1. Cd-Ga compound CdGa2 (I4/mmm, tetragonal): r²SCAN+SOC mean atomic volume 19.3 Å^3/atom
2. Cd5Hg2STe6 (Cm, monoclinic), (001) in-plane biaxial strain of -1.2%: HSE06 mean atomic volume 33.4 Å^3/atom
3. Sr2CaPBi (P4/mmm, tetragonal), under an applied pressure of 1.5 GPa: LDA mean atomic volume 32.4 Å^3/atom
4. PdNi2In (P4/mmm): PET-OMat-S (machine-learned potential) mean atomic volume 14.2 Å^3/atom
5. magnesium molybdenum fluoride MgMoF6 (P-31c, trigonal), (0001) in-plane biaxial strain of -0.8%: CHGNet 0.3.0 (machine-learned potential) mean atomic volume 13.7 Å^3/atom
6. Co-In-Al compound Co6In5Al (Cmmm, orthorhombic): PBEsol mean atomic volume 14.0 Å^3/atom
7. ordered Al0.5In0.5B4P3Sb2 (Pm, monoclinic), uniaxially strained by -1% along [010]: HSE06 mean atomic volume 16.1 Å^3/atom
8. calcium copper selenide CaCu2Se2 (P-3m1, trigonal): r²SCAN mean atomic volume 19.6 Å^3/atom